Calculated properties

compound, space group, functional, remark, enthalpy of formation [eV per atom]
MgScIrGe, F-43m, LDA, -, -0.57
LaBi₂O₄I, P4/mmm, LDA, -, -2.27
Cs₂TiBr₄Cl₂, I4/mmm, PET-OMat-S (machine-learned potential), -, -1.80
ScAgZn2, Fm-3m, HSE06, doubtful: it includes the strain energy of another functional's geometry, -0.27
SnGe₄Pb₇, P3m1, HSE06, -, 0.27
ordered Ba₀.₅Ca₀.₅Mg₃La₂, I4/mmm, r²SCAN, -, -0.09
Na3GaP2O8, C2/m, LDA, doubtful: it includes the strain energy of another functional's geometry, -2.52
Ag₄CuSi, P4/mmm, HSE06, -, 0.31
MgZr₃Pt₂PdAl₂, Amm2, PET-OMat-S (machine-learned potential), -, -0.87
Zn₂Sb, P6₃/mmc, r²SCAN, -, 0.16
Na₂InBiI₆, R3, r²SCAN, -, -1.03
MoHgInF₆, P312, r2SCAN+rVV10, doubtful: it relaxed to a cell whose proportions differ from the given one's by over 8%, -2.14
BaScGa, P4/nmm, HSE06, -, -0.44
SrZnOTe, Cmc2₁, MACE-MPA-0+D3(BJ) (machine-learned potential), -, -1.67
BaBi2O4, Cmcm, MACE-MPA-0 (machine-learned potential), -, -1.76
Cu₅In, P6̄m2, optB86b-vdW, -, 0.21